Simulation summary

Crystal & Space group & System & Method & Remark & Result \\
\hline
RbCdSbCl$_{6}$ & #149 & - & GGA-PBEsol & - & bulk modulus 14 GPa \\
chalcopyrite CuInS2 & I-42d & Fe substituting for In, 1 in 8 & HSE06 & doubtful: it includes the strain energy of another functional's geometry & substitution energy 0.44 eV \\
Ge$_{6}$SnSe$_{8}$ & #148 & sheet, 1-layer-thick film & LDA & - & ionization energy 5.56 eV \\
Cs2CaF4 & I4/mmm & (001) surface, 7.4 Å film & vdW-DF3-opt2 & - & ionization energy 6.21 eV \\
LaAg$_{2}$Si$_{2}$ (1 0 0) surface & #139 & 6.4 Å thin film & HSEsol & doubtful & density of states within about 0.2 eV of the Fermi level 0.335 states/eV per atom \\
K$_{2}$OsO$_{2}$Cl$_{4}$ (1 0 1) surface & #139 & 10.8 Å thin film & HSE06 & - & surface energy 0.05 J/m2 \\
InAl3P2As2 & Cm & - & r²SCAN & - & volume 22.9 Å³/atom \\
CaLaN$_{4}$ & #5 & neutral H interstitial, supercell size: 24 atoms, reference: pure elements & LDA & doubtful: it includes the strain energy of another functional's geometry & formation energy 0.33 eV \\
lithium fluorosulfonate (LiSO$_{3}$F) & #12 & sheet, 1-layer-thick film & r2SCAN+rVV10 & - & mean distance to the nearest neighbour 1.536 Å; height between the outermost atoms 5.879 Å; lattice constant a 7.374 Å; lattice constant b 8.349 Å \\
Zr4Ti2NbN7 & R-3m & - & r2SCAN+SOC & - & formation energy -1.79 eV/atom \\
PtPd$_{4}$Cu$_{4}$ & #139 & - & EAM (force field) & - & elastic constant C44 76.70 GPa; Poisson's ratio (Hill average) 0.360; longitudinal speed of sound in a polycrystal 4.224 km/s; transverse speed of sound in a polycrystal 1.976 km/s; elastic Debye temperature 278.9 K \\
Sc$_{5}$SbP$_{3}$Se & #8 & - & PET-OMat-S (machine-learned potential) & - & bulk modulus 83 GPa \\
Fr$_{2}$RbNbTe$_{4}$ (1 0 0) surface & #121 & 18.4 Å thin film & PET-MAD-S 1.6 (machine-learned potential) & doubtful: the cells may differ in a second way, such as a distortion that only some of them made, so their differences needn't come from the stated change & surface energy 0.13 J/m2 \\
TiNb2Mn3 & P4/mmm & (110) surface, 4.2 Å film & AM05 & - & net magnetic moment 0.60 μB/atom \\
Mo$_{4}$C$_{3}$Si & #25 & - & vdW-DF & - & density of states within about 0.4 eV of the Fermi level 0.372 states/eV per atom \\
FeCo$_{8}$Ni$_{3}$ & #162 & - & r²SCAN & - & net magnetic moment 1.62 μB/atom \\
In2Al2BAs5 & R3m & Hf substituting for In (site 2 of 2), 1 in 8 & mBEEF & doubtful: the moment doesn't fit the electron count, so bands are partly filled on this k-mesh & net spin moment of the cell 0.779 μB; largest spin moment on one atom 0.390 μB \\
Co3In2O8 & C2/m & (110) surface, 14.8 Å film & r2SCAN+rVV10 & - & work function 5.42 eV \\
Ti4InSnC2 & P-6m2 & (11-20) surface, 6.2 Å film & LDA & doubtful: it includes the strain energy of another functional's geometry & surface energy 2.47 J/m2 \\
Ga$_{4}$AlN$_{3}$P$_{2}$ & #5 & Si-on-Ga substitution (4-fold site), substituted fraction x = 1/12 & HSE06 & - & theoretical widest gap near the Fermi level 2.303 eV; theoretical gap between filled and empty levels 0.000 eV \\
Cs$_{2}$IrOCl$_{5}$ (0 0 1) surface & #63 & 12.9 Å thin film & HSE06 & - & net magnetic moment 0.22 μB/atom \\
Hf2TiSSe5 & P3m1 & - & rVV10 & - & density of states within about 0.4 eV of the Fermi level 0.210 states/eV per atom \\
YWO$_{4}$ & #65 & - & GGA-PBEsol & - & elastic Debye temperature 448.5 K \\
YCuF6 & R-3 & Cd substituting for Cu, 1 in 4 & HSE06 & - & theoretical widest gap near the Fermi level 4.805 eV; theoretical gap between filled and empty levels 0.563 eV; net spin moment of the cell 7 μB; largest spin moment on one atom 1.263 μB \\